InAlSeS2 in Cmc21 by r2SCAN+rVV10 → hole mass along the b-axis 0.65 m_e, effective mass of holes in the a direction 1.5 m_e, effective mass of holes in the c direction 1.6 m_e
FeAg₂I₄ in #121 by r2SCAN+U+rVV10 shifted to the HSE06 gap → RI at 589 nm (polarization ⊥ c) 2.19, refractive index along the c axis at 589 nm 2.20
Co₃NbTi₄ in #47 by r²SCAN → main component Vzz of the EFG tensor at Nb 4.76 ×10²¹ V/m², EFG asymmetry parameter η at the Nb site 0.61, Nb NQCC (absolute value) 36.9 MHz, highest Nb NQR frequency 5.95 MHz
C₁₁H₁₅N₃O₃ in #4 by r2SCAN+rVV10 → shear elastic modulus 4.2 GPa, Young's modulus E 11.3 GPa, ν 0.34, crystallographic density Dx 1.43 g/cc, bulk modulus B 11.5 GPa, universal anisotropic index 4.9